Computed values

Q: What does r2SCAN+U give for AgFeF5 (silver iron fluoride) [C2/c]?
A: The formation enthalpy is -2.1 eV/atom.

Q: What does DFT-r2SCAN give for sodium hexachlorozirconate [Pnnm]?
A: The formation enthalpy is -2.1 eV/atom.
In experiments on Na2ZrCl6 (P-3m1), the formation enthalpy is -1835 kJ/mol (298 K).

Task: estimate the r2SCAN+rVV10 result for Sc2CBrCl [P3m1].
Answer: formation enthalpy -1.7 eV/atom

Task: estimate the r2SCAN+U result for Li11Mn2Rh7O20 (lithium manganese rhodium oxide) [P-1].
Answer: formation enthalpy -1.7 eV/atom

Q: What does DFT-r2SCAN give for LiMgH2(BH4) [P-1]?
A: The formation enthalpy is -0.3 eV/atom.

Q: What does HSEsol give for PdHfSe2 (palladium hafnium selenide) [P-3m1]?
A: The formation enthalpy is -1.1 eV/atom.

Q: What does r2SCAN+U give for Ba2MnTcO6 [R-3m]?
A: The formation enthalpy is -2.5 eV/atom.

Task: estimate the r2SCAN+D4 result for bismuth bromide [Cmcm].
Answer: formation enthalpy -0.8 eV/atom
In the lab, BiBr3 (P21/c) shows a formation enthalpy of -276 kJ/mol (298 K).

Task: estimate the DFT-PBE result for RbNaFe2O4 (rubidium sodium iron oxide) [P2_1].
Answer: formation enthalpy -1.5 eV/atom

Task: estimate the DFT-PBE result for Na3GdI6 [C2/m].
Answer: formation enthalpy -1.3 eV/atom

Task: estimate the r2SCAN+U result for Sr2CrWO6 (strontium chromium tungsten oxide) [I4/mmm].
Answer: formation enthalpy -2.8 eV/atom

Q: What does DFT-PBE give for Cr2PtAu [Cmmm]?
A: The formation enthalpy is -0.1 eV/atom.